First-principles data

## tetragonal Na2HfBrI5 (I4mm)
r2SCAN+SOC results
hole eff. mass (directional harmonic avg.): 0.980 m₀

## cubic LiNbIrTl (F-43m)
DFT-r2SCAN results
hole eff. mass (directional harmonic avg.): 0.289 m₀

## cubic ordered Mg0.25Hg0.75S (P-43m)
MGGAC results
hole eff. mass (directional harmonic avg.): 0.390 m₀

## tetragonal CaMgW2O8 (I-4)
DFT (LDA) results
remark: doubtful
hole eff. mass (directional harmonic avg.): 1.868 m₀

## rhombohedral HgZn4S4Te (R3m)
DFT-r2SCAN results
hole eff. mass (directional harmonic avg.): 0.294 m₀

## tetragonal CaSnN2 (P4/nmm)
DFT (LDA) results
remark: doubtful
hole eff. mass (directional harmonic avg.): 0.659 m₀

## Ni2TaPO7 (Cm)
HISS results
remark: not the ground state; doubtful
hole eff. mass (directional harmonic avg.): 3.746 m₀

## monoclinic Cu2CrInO4 (C2/m)
DFT-r2SCAN results
remark: not the ground state; doubtful
hole eff. mass (directional harmonic avg.): 1.958 m₀

## tetragonal In2Ga3AlP6 (P-4m2)
SG4 results
hole eff. mass (directional harmonic avg.): 0.219 m₀
G_VRH: 41.99 GPa
E_VRH: 107.2 GPa
single-crystal elastic constant C11: 144.4 GPa
single-crystal elastic constant C12: 33.74 GPa

## orthorhombic KRbCdFCl3 (Imm2)
r2SCAN+D3(BJ) results
hole eff. mass (directional harmonic avg.): 1.122 m₀
frequency of the highest optical mode at Γ in the computed cell: 415.2 cm^-1

## hexagonal Al3NP2 (P6_3mc)
DFT-r2SCAN results
hole eff. mass (directional harmonic avg.): 0.454 m₀

## rhombohedral PbBi2SnO6 (R3)
DFT-r2SCAN results
hole eff. mass (directional harmonic avg.): 1.349 m₀

## trigonal HfSn3SSe7 (P3m1)
r2SCAN+D3(BJ) results
hole eff. mass (directional harmonic avg.): 0.310 m₀

## Al5P2As3 (Cm)
DFT-PBEsol results
hole eff. mass (directional harmonic avg.): 0.310 m₀

## rhombohedral Na2InAsI6 (R3)
DFT-r2SCAN results
hole eff. mass (directional harmonic avg.): 0.206 m₀

## Cs3KS2 (P-4m2)
DFT (LDA) results
hole eff. mass (directional harmonic avg.): 2.020 m₀